HfO$_2$ (Pca2$_1$), N–F defect pair ($\mathrm{N_{O}}$–$\mathrm{F_{O}}$), charge +2, at a 3-fold site of O, C1 symmetry by PBEsol at r2SCAN's lattice -> bond length N-O (at the defect) 1.537 Å, mean distance from F to 2 Hf neighbours (for the defect's F) 2.197 Å
HfZrO4 (Pc), N on O's site next to Sr on Hf's site, polar orthorhombic phase, Hf and Zr in alternate (001) planes, charge 0, at a 3-fold site of O, C1 symmetry by DFT-r2SCAN -> bond length N-O (at the defect) 1.392 Å, net spin moment 1 μB